DFT results

formula; space group; functional; remark; highest longitudinal-optic (LO) polar mode frequency [cm^-1]
cubic double perovskite Ba2O6UZn; -; DFT-r2SCAN; has imaginary modes; 665
Ba2FFeO3; P4/nmm; r2SCAN+U and HSE06; -; 615
Fe4Ni3O24P6; P-1; r2SCAN+U and HSE06; -; 1249
BaFeLa2S5; I4/mcm; r2SCAN+U and PBEsol+U; -; 369
BaCrF5; P212121; r2SCAN+U and HSE06; -; 637
Cd(H2PO3)2·H2O; P-1; r2SCAN and r2SCAN+rVV10; -; 3630
Ga2(HPO3)3 (gallium phosphite); P63/m; DFT-r2SCAN; -; 2537
orthorhombic lead bismuth niobate; -; DFT-r2SCAN; -; 883
Nb2Ni3S8; Pbam; DFT-r2SCAN; -; 425
BaO9Si4; P-6c2; DFT-r2SCAN; -; 1139
KLaNaO5Ta; P4/nmm; DFT-r2SCAN; -; 856
cubic spinel cobalt ferrite; -; r2SCAN+U and HSE06; -; 642